{"compound": "non-crystalline SiO2 with 4.1 surface OH groups per square nanometer", "system": "reaction [C2H3O2]* + Hf(MeCp)2Me2 → Me* + [C2H3O2]Hf(MeCp)2Me (Hf(MeCp)2Me2 = dimethylbis(methylcyclopentadienyl)hafnium) at a full inhibitor layer of acetic acid (bound by AcOH + OH* → C2H3O2* + H2O; 3.4 per nm²), 1.45 nm² cell, gas at 10 Pa", "method": "transition-state theory on optB88-vdW//r2SCAN+rVV10", "remark": "not checked against measurements; an unconfirmed saddle; one patch of a glass that a learned potential made; the slab has a lower form; with estimated vibrations", "Arrhenius activation energy for reaction from the adsorbed state (250 °C) [eV]": 1.38, "common logarithm of the forward reaction rate coefficient (per second, from the adsorbed state) at 250 °C": -1.0, "log10 of the reverse rate constant in s⁻¹ at 250 °C": -7.0, "decadic logarithm of the reaction probability per incident molecule at 250 °C": -9.5}